Calculated properties

Mg2ZnSb6 (I4122); r2SCAN+rVV10; bulk modulus B: 36 GPa
Tm5Pb2Ge2 (Cmce); DFT (r2SCAN); bulk modulus B: 67 GPa
MnSi(BO3)2 (R-3); r2SCAN+U; bulk modulus B: 180 GPa
Ca3ZnO (Pm-3m); DFT (r2SCAN); bulk modulus B: 52 GPa
TlAl2As3 (Cc); r2SCAN+rVV10; bulk modulus B: 67 GPa
TaNb5AlSn (Pmm2); DFT (r2SCAN); bulk modulus B: 171 GPa
ScCm7Mo6O30 (P1); r2SCAN+U; bulk modulus B: 96 GPa
Sc2In2N (R-3m); DFT (r2SCAN); bulk modulus B: 91 GPa